bare C54-TiSi2(001), surface Ti atom (bonded to 8 Si, and to Cl of the adsorbate; 0.1 Å above the adsorbate-free surface's top heavy atom; one of 3 alike) beside reacted InCl3 (split into In (on Si) and 3 × Cl (on Ti)), coverage 0.64 per nm² by r²SCAN+rVV10 (remark: the thin slab distorts; the surface is metastable, as it has a lower form; other products may be lower) → smallest bond length d(Ti–Si) 2.63 Å, largest bond length d(Ti–Si) 2.90 Å, Ti–Cl bond length to the adsorbate 2.33 Å